DFT results

According to r2SCAN ΔSCF, the nearest metal to an H on metal at an O vacancy holding one H (charge -1; with two electrons trapped on metals) in non-crystalline In-Ga oxide of metal composition In:Ga = 3:1 (remark: not checked against measurements; a learned potential made the glass; most sites may ionize in a larger cell; some sites aren't minima in HSE06; some sites include a lasting rearrangement of the glass; most sites are probably less stable than at charge +1) has a scatter (1σ) of the core-level Ga 2p binding-energy shift (over 7 sites where that is Ga) of 0.13 eV.